| Formula | Space group | Theory | Heat of formation [eV per atom] |
|---|---|---|---|
| RaLuAcTiO6 | F-43m | PBE0 | -3.34 |
| Cd₃InGa₂As₃S₃ | Pmm2, orthorhombic | r2SCAN meta-GGA | -0.59 |
| Li4MgPtS4 | C2/m | HSEsol | -1.22 |
| Zn₅Ga₁₂O₂N₁₄ | Pnnm, orthorhombic | r2SCAN meta-GGA | -0.61 |
| ReRu₂Al₃Ge₂ | P4̄n2, tetragonal | r2SCAN meta-GGA | -0.28 |
| CaYAlO4 | I4mm | r2SCAN meta-GGA | -3.50 |
| SrZnGaSi₅As₂ | P3m1, trigonal | r2SCAN meta-GGA | -0.28 |
| chalcopyrite magnesium silicon nitride | I4̄2d, tetragonal | r2SCAN meta-GGA | -1.34 |
| BaLa₂N₆ | I4/mmm, tetragonal | r2SCAN meta-GGA | -0.83 |
| ZnW6O12 | R-3 | r2SCANh | -1.92 |
| lithium orthothiophosphate (Li₃PS₄) | I4̄2m, tetragonal | r2SCAN meta-GGA | -1.07 |
| LiAuAl₂ | Fm3̄m, cubic | r2SCAN meta-GGA | -0.38 |
| Rb₃TlO₃ | C2/m, monoclinic | r2SCAN meta-GGA | -1.20 |
| TlLuTe₂ | R3̄m, rhombohedral | r2SCAN+rVV10 | -1.16 |
| Hf₄Sb₅Te₃ | Pmm2, orthorhombic | r2SCAN meta-GGA | -0.64 |
| ordered Ga₀.₇₅Al₀.₂₅ | Pm3̄m, cubic | DFT (PBEsol) | 0.03 |